Calculated properties

Crystal	Space group	Method	Remark	Pugh's ratio B/G	vl [km s⁻¹]	Shear wave velocity [km s⁻¹]	Mean sound velocity vm [km s⁻¹]	Characteristic Debye temperature Θ [K]	Minimum phonon thermal conductivity [W m-1 K-1]
CaY3Ga2	Pmc2_1, #26	r2SCAN	metallic, and in good metals electrons carry most of the heat	1.71	4.34	2.48	2.76	277	0.59